Simulation summary

Compound, Space group, Case, experiment, Functional, Remark, Result
Be1 Mg1 P4 Sn2, I4̄2m, -, -, PET-OMat-S+D3(BJ) (machine-learned potential), -, energy of formation -0.26 eV/atom
As1 Sb3 Se2 Te4, Cm, -, -, PET-OMat-S+D3(BJ) (machine-learned potential), without LO-TO splitting, top optical phonon 195 cm-1
C3 Hf1 Nb1 Ta1, P3m1, -1.2% biaxial strain in the (11-20) plane, -, r2SCAN, -, lattice constant a 3.179 Å; lattice constant c 7.731 Å; density 11.87 g/cm³; mean distance to the nearest neighbour 2.223 Å; shortest distance from C to its first shell of neighbours 2.198 Å; longest distance from C to its first shell of neighbours 2.297 Å
W2GeSi3, P4/mmm, -, -, PET-OMAD-S (machine-learned potential), -, energy of formation -0.32 eV/atom
Al5 Ru3, Amm2, -, -, PBEsol, -, bulk modulus 165 GPa
W2RhNi, Pmm2, -, -, optB88-vdW, -, energy of formation -0.06 eV/atom
Ru2 Ti3 W1, P4/mmm, -, -, r2SCAN, -, resistivity from phonons at 300 K (in the basal plane) 10.04 μΩ cm; resistivity from phonons at 300 K (along c) 14.61 μΩ cm; electron-phonon coupling constant λ 0.361; electrons' mean free path at 300 K 10.34 nm
Ba2OTe, P4/nmm, +3% shear strain between [001] and [100], unstrained Ba2OTe (P4/nmm): optical gap 3.0 eV (approximate value), HSE06, -, calculated smallest direct gap 2.639 eV
PbSi5, C2/m, -1.2% biaxial strain in the (001) plane, -, LDA, -, volume 22.2 Å³/atom
ordered Sr₀.₅Ca₀.₅S, R3̄m, -, -, PET-OMat-S (machine-learned potential), -, energy of formation -2.15 eV/atom
Ge1 Mn2, P6₃/mmc, +1% biaxial strain in the (0001) plane, -, rev-vdW-DF2, -, "density of states within about 0.2 eV of the Fermi level 0.957 states/eV per atom; spin polarisation near the Fermi level -16.72 %; largest spin moment on one atom 2.316 μB; energy relative to the unstrained cell 2.857 meV/atom; mean in-plane stress, positive in tension 3.950 GPa"
C1 Nb2, Pnnm, -, "C1 Nb2 (α, orthorhombic): formation enthalpy -191.5 kJ/mol", MS1, -, energy of formation -0.52 eV/atom
PbLaKSeTe2, Cmcm, on the lattice of PbLaAgSeTe2, -, DSH+SOC, -, calculated band gap 0.65 eV
Al1 N3 Sc2, C2/m, -, -, r2SCAN, -, energy of formation -1.85 eV/atom
ordered BeAs₀.₅P₃.₅, P1, -, -, PBEsol, doubtful: the gap is so narrow that the bands may be inverted, hole mass (harmonic mean over directions) 0.259 m_e
Ag1 Al1 Se4 Si1, I4̄, +2% uniaxial strain along [001], -, r2SCAN, -, mean transverse strain -0.816 %